Computed values

HfO2 (Pca21), Y on Hf's site next to Y on Hf's site by PBE0 -> complex binding energy (positive if bound) for Y_Hf× + Y_Hf× → (Y_Hf-Y_Hf)× 0.30 eV, complex binding energy (positive if bound) for Y_Hf′ + Y_Hf′ → (Y_Hf-Y_Hf)′′ -0.14 eV